First-principles data

Compound  Case  Functional  Remark  Result
chlorinated monoclinic HfO2(-111), with 9.2 Cl per nm²  reaction HfI2* + 2 Cl* → Hf vacancy + HfCl2I2(g) at a top Hf atom (originally bonded to 4 O and 3 Cl), 1.31 nm² cell  ωB97M-V//r2SCAN+rVV10  not checked against measurements; includes the strain of a crowded layer; may include a rearrangement of the surface  desorption energy of the etch product 1.72 eV
clean 2×1-reconstructed Si(001) surface  band of the antisymmetric deformation of SiH3 bonded to Sn (2 modes per cell) at the reacting site after the step SiH4(g) → SiH3* + H* (at the two atoms of one dimer (bare Si and bare Sn)), cell area 2.4 nm²  rev-vdW-DF2  not checked against measurements; the product may have lower forms  infrared intensity (per cell, field normal to the surface) 7.8 km/mol
aqueous-phase Ge–Ge cleavage reaction of GeF3-GeH3 (a cluster model for Ge) with HF  3 additional explicit H₂O, etchant at 1 mol L⁻¹, associative reaction path  ωB97M-V/C-PCM//B3LYP-D4  this method missed its lab check; ωB97M-V's barriers for Ge and SiGe are far above those from measured etch rates  Gibbs energy barrier at 25 °C (largest rise from the reactants or any minimum reached first) 184.4 kJ/mol; log10 of the Eyring rate per bond in s⁻¹ (25 °C, 1 mol/L of etchant) -19.5
V atom in place of Mo in an isolated MoS2 monolayer (2H polytype) with both in-plane lattice constants expanded by 4%  -  HSE06  a hybrid suits the metal reservoir poorly; a lower bound, as the guest's own compounds aren't counted; not checked against measurements  formation energy when neutral (Mo-rich, with V from bcc V) 0.06 eV; formation energy when neutral (S-rich, with V from bcc V) -2.72 eV
thermal ALD of Ru on Ru(10-15) from Ru(tmm)(CO)3, then H2O  doses: 10 Pa for 2 s then 100 Pa for 10 s, with 5 s purges, tmm: trimethylenemethane  a mean-field microkinetic model on r2SCAN+rVV10//rev-vdW-DF2 (worse than guessing on published processes)  this model missed its lab check; every site acts as a step edge in the model; the precursor already loosens a ligand as it lands; the model has no sink for the precursor's carbon, so any that stays limits growth; no sign that the precursor is stable  highest temperature of the ALD window (scanned from 50 to 400 °C) 400 °C
unsupported ultrathin film of rutile-phase GeO2 (P42/mnm) consisting of 4 cation planes parallel to (110)  2×1 cell, with 2 × (O replaced by 2 F) on each face per 36 Å² cell  r2SCAN+rVV10  not checked against measurements  surface stress along the cell's 5.75 Å edge (positive if tensile) -1.18 N/m; surface stress perpendicular to the cell's 5.75 Å edge (positive if tensile) 3.22 N/m; magnitude of the shear surface stress along the cell's 5.75 Å edge 0.00 N/m
the gas-phase dissociative ionization e⁻ + ZrCl3(NMe2) → ZrCl3⁺ + NMe2 + 2 e⁻  -  PBE0-D3(BJ)//ωB97X-D3(BJ)  not checked against measurements  thermochemical threshold energy at 0 K 11.58 eV
a-InGaZnO4 (cooling rate 270 K/ps)  O atom (bonded to 2 In and 1 Zn; 1.73 Å from the defect) at interstitial H (charge -1; as a hydroxyl; nearest metals Zn at 2.6 Å, In at 2.6 Å, In at 2.7 Å, Ga at 3.0 Å and In at 3.4 Å)  r²SCAN  such values missed their lab check; a learned potential made the glass; metals trap two of the electrons, and in HSE06 such forms are almost never as stable as charge +1  quadrupole coupling C_Q of ¹⁷O 3.11 MHz; field-gradient asymmetry η 0.61
non-crystalline AlN  reaction Al-N + H2O → Al-OH + H-N of one molecule with one Al-N bond, one 1.86 Å bond, chosen for its low-lying saddle point, between the attacked Al (bonded to 4 N) and the leaving N (bonded to 4 Al, at 86°, 107° and 162° to the bond)  r2SCAN+rVV10  this method missed its lab check on reaction energies; a learned potential made the glass; other bonds change too; the search is unsure in glasses with a metal; the molecule falls apart with no barrier; the attacked bond doesn't fully break  free energy of reaction (each gas at 1 bar, 25 °C) -1.08 eV; free energy of reaction (each gas at 1 bar, 400 °C) -0.43 eV; free energy of reaction (each gas at 1 bar, 900 °C) 0.38 eV
3C-SiC (F-43m) with B on 1.56% of the C sites (7.6×10²⁰ cm⁻³)  periodic array of neutral dopants, at the undoped r2SCAN lattice, no spin-orbit coupling  r²SCAN  not checked against measurements; its carriers are neither clearly free nor bound; the valence band edge is ill-defined  calculated mean energy of the majority-spin impurity band in the gap (above the valence band edge) 0.11 eV; calculated bottom of the majority-spin impurity band in the gap (above the valence band edge) 0.04 eV; calculated top of the majority-spin impurity band in the gap (above the valence band edge) 0.19 eV; filling of the majority-spin impurity band in the gap 95 %; share on B of the majority-spin impurity band in the gap 13 %; share on B's neighbors of the majority-spin impurity band in the gap 13 %
the aqueous cleavage of the Si-O bond of Si(OH)3-OSiH3 (a cluster model of SiO2) by H2PO4⁻  3 further explicit waters, etchant at 1 mol/L, associative path  r2SCAN-D4/SMD//B3LYP-D4  this method missed its lab check  Gibbs energy barrier at 25 °C (largest rise from the reactants or any minimum reached first) 62.1 kJ/mol; log10 of the Eyring rate per bond in s⁻¹ (25 °C, 1 mol/L of etchant) 1.9
V_O containing one H in amorphous In_5Ga_1Zn_3O_x  Ga–H–In bridge in charge state 0, Ga–H 1.68 Å, H–In 2.13 Å, min. H···O separation 2.74 Å  r²SCAN  a learned potential made the glass  Bader charge of H -0.49 e
amorphous Ga2O3 (a-Ga2O3)  Ga atom (bonded to 4 O and 1 H; to 5 O without the defect; 1.80 Å from the defect) at an O vacancy holding two H (charge 0; as two H on metals; the missing O was bonded to 4 Ga; nearest metals Ga at 1.8 Å, Ga at 2.1 Å, Ga at 2.2 Å, Ga at 2.3 Å and Ga at 3.2 Å)  r²SCAN  not checked against measurements; a learned potential made the glass; with the core hole its sign may differ  initial-state Ga 1s binding-energy shift (relative to its element's mean in the defect-free film) 0.15 eV; initial-state Ga 1s binding-energy shift (relative to the same atom without the defect) 0.07 eV
overlayer of NH on Si-terminated C54-phase TiSi2(111)  surface cell area 1.36 nm²  RPBE//rev-vdW-DF2  not checked against measurements; the surface itself rearranges; lies above a mixture of thinner and denser layers in rev-vdW-DF2  mean formation energy per adsorbate (8.8 per nm², against NH3(g) and H2(g)) 0.01 eV
halite-structured GaN with a cation-site Mg occupancy of 2.08% and an anion-site O occupancy of 2.08%  unstressed, disorder represented by a single Ga47MgN47O quasirandom cell  r2SCAN+rVV10  -  volume per cation site 18.67 Å³
gaseous WS3  name: tungsten trisulfide  CCSD(T)//ωB97X-D3(BJ)  not checked against measurements  vertical ionization energy 8.90 eV; adiabatic ionization energy 8.77 eV; vertical electron affinity 3.19 eV; adiabatic electron affinity 3.60 eV
gas-phase dissociative ionization e⁻ + SbH2(SiMe3) → SbH2 + SiMe3⁺ + 2 e⁻  -  CCSD(T)//ωB97X-D3(BJ)  not checked against measurements  thermochemical threshold energy at 0 K 8.83 eV
HfO2/SiO2 on s-Si0.5Ge0.5(001) (pseudomorphic to Si)  Si atom (bonded to 3 Si at 2.33 to 2.39 Å and 1 Ge at 2.40 Å; 1.7 Å into the Si0.5Ge0.5 from the Si0.5Ge0.5/SiO2 interface at the channel's lower face) in a stack  PBEsol ΔSCF on HSE06 geometries  atoms' shifts narrowly missed their lab check; one small model of the interface; the alloy is an ordered stand-in; the frozen core made Si's shifts 12% too large in test molecules  core-level Si 2p binding-energy shift (relative to the mean line inside the Si0.5Ge0.5) -0.13 eV; initial-state part of the Si 2p shift (relative to the mean line inside the Si0.5Ge0.5) -0.26 eV; final-state (screening) part of the Si 2p shift (relative to the mean line inside the Si0.5Ge0.5) 0.13 eV
reactant-complex minimum on the gas-phase potential energy surface for CH3C(O)OH + cyclo[OSiH2OSiH2OSiH2OSiH2] → CH3C(O)OSiH2OSiH2OSiH2OSiH2OH  singlet; second reactant: a molecular model of a siloxane ring of four Si; surface modeled: silica  ωB97X-D3(BJ)  -  H-O distance (bond that the reaction breaks) 0.98 Å; H-O Mayer bond order (bond that the reaction breaks) 0.92; Si-O distance (bond that the reaction breaks) 1.66 Å; Si-O Mayer bond order (bond that the reaction breaks) 1.02; H-O distance (bond that the reaction forms) 1.87 Å; H-O Mayer bond order (bond that the reaction forms) 0.06
gas-phase dissociation GeH2(NMe2)2 → GeH(NMe2)2 + H  -  B2GP-PLYP-D3(BJ)//ωB97X-D3(BJ)  not checked against measurements  bond dissociation energy at 0 K 3.35 eV
gaseous C2H5Cl  name: chloroethane  PBE0-D3(BJ)//ωB97X-D3(BJ)  -  vertical ionization energy 10.87 eV; adiabatic ionization energy 10.68 eV
InGaZnO4 (R3m) with Ti on 11.1% of the Ga sites (1.4×10²¹ cm⁻³)  crystal with Ga and Zn in separate layers, periodic array of neutral dopants, at the undoped r2SCAN lattice, no spin-orbit coupling  LAK on r2SCAN geometries  the same calculation in HSE06 missed its lab check; the mass is rough, as the band is strongly mixed  optical effective mass of the electrons 0.595 m_e; unscreened plasma energy 1.78 eV
gas-phase ion-pair formation e⁻ + Hf(OMe)4 → Hf(OMe)3⁺ + OCH3⁻ + e⁻  -  r2SCAN-D4//ωB97X-D3(BJ)  not checked against measurements  thermochemical threshold energy at 0 K 9.45 eV
Cl-covered Rh(111) surface (atomic Cl adlayer)  surface cell area 1.01 nm²  RPBE//rev-vdW-DF2  -  mean formation energy per adsorbate (1.0 per nm², against Cl2(g)) -1.66 eV; mean formation energy per adsorbate (3.0 per nm², against Cl2(g)) -1.65 eV; mean formation energy per adsorbate (4.0 per nm², against Cl2(g)) -1.65 eV; mean formation energy per adsorbate (6.0 per nm², against Cl2(g)) -1.51 eV; mean formation energy per adsorbate (7.0 per nm², against Cl2(g)) -1.45 eV; mean formation energy per adsorbate (7.9 per nm², against Cl2(g)) -1.33 eV